hexagonal cobalt oxyhydroxide (P6_3mc)
functional: r2SCAN+rVV10
E_f: -1.3 eV per atom

orthorhombic Pd2ClF3 (Pmn2_1)
functional: DFT (r2SCAN)
E_f: -1.2 eV per atom